scandium gallium arsenide Sc$_{10}$Ga$_{3}$As$_{3}$ (P$\bar{6}$2m, #189), substitutional germanium impurity at the gallium site (Ge$_{\mathrm{Ga}}$), 1-in-6 replacement | r2SCAN | density of states within about 0.4 eV of the Fermi level 0.629 states/eV per atom
barium niobium arsenide BaNbAs (P4/nmm, #129), neutral arsenic vacancy (V$_{\mathrm{As}}$), supercell size: 48 atoms | PBEsol | density of states within about 0.4 eV of the Fermi level 0.550 states/eV per atom
YNiCuZn (R3m), neutral Ni-on-Y antisite, 32-atom cell | r2SCAN | density of states within about 0.4 eV of the Fermi level 0.559 states/eV per atom
Hf2Si (I4/mcm) | WC | density of states within about 0.4 eV of the Fermi level 0.421 states/eV per atom
NiV2Se6 (C2/m), S substituting for Se (site 2 of 3), 1 in 18 | HSE06+D3(BJ) | density of states within about 0.4 eV of the Fermi level 0.173 states/eV per atom
Y2Pd2In (P4/mbm), Li substituting for Pd, 1 in 12 | optPBE-vdW | density of states within about 0.4 eV of the Fermi level 0.623 states/eV per atom
barium bismuth selenide Ba$_{8}$Bi$_{5}$Se (I$\bar{4}$, #82), neutral barium vacancy (V$_{\mathrm{Ba}}$) (9-fold site), supercell size: 28 atoms | r2SCAN | density of states within about 0.4 eV of the Fermi level 0.729 states/eV per atom
SnGe3 (C2/m), neutral Sn vacancy (next to 4 Ge), 32-atom cell | PBEsol (remark: doubtful: it relaxed to a cell whose proportions differ from the given one's by over 8%) | density of states within about 0.4 eV of the Fermi level 0.249 states/eV per atom